Simulation summary

## ordered AlAs<sub>0.25</sub>Sb<sub>0.75</sub> [P3m1]
r2SCAN results
calculated density: 4.097 g/cm3
⟨d<sub>NN</sub>⟩: 2.591 Å
a: 4.268 Å
c-axis lattice parameter: 14.08 Å
avg. NN distance at the Al site (4 neighbors): 2.624 Å